Simulation summary

Fe5Pt4Ni (space group Pmmm) (+3.6% biaxial strain in the (001) plane, other dimensions held) was studied in HSE06, where its net spin moment equals 1.89 μB/atom.
Within TASK, rhombohedral Mn6Zn7 (space group R-3m) (remark: not the ground state) is found to have a net spin moment of 1.91 μB/atom.
Within PBEsol, rhombohedral BaY2FeO6 (space group R-3) is found to have a net spin moment of 0.20 μB/atom.
Within MS-PBEl, Ba2SrFeO6 (space group Fm-3m) is found to have a net spin moment of 0.40 μB/atom.